Computed values

HSE run on tetragonal LaAgGa2Al (100) (#119), d_slab = 8.5 Å finished: theoretical band gap = 0.0 eV
DFT-LDA run on MgTiNi (P4/nmm), (100) surface, 7.5 Å film finished: theoretical band gap = 0.0 eV